HSE06 on r2SCAN+rVV10 geometries predicts that a GaS monolayer on a polar α-In2Se3 monolayer (2×2 on √3×√3 cells, rotated by 30°, the polar layer strained to fit, the polar layer's dipole towards GaS, which lies on its fourfold side) (remark: not checked against measurements) has a CB offset of GaS measured from the polar layer's CB edge of 0.669 eV and a GaS conduction band edge position versus the vacuum level outside the polar layer's bottom surface of -4.939 eV.
HSE06 gives a stack of pseudomorphic Si0.75Ge0.25 on Si(001) (interface 1) (remark: not checked against measurements) a conduction band offset (CBM of Si less that of Si0.75Ge0.25) of -0.05 eV.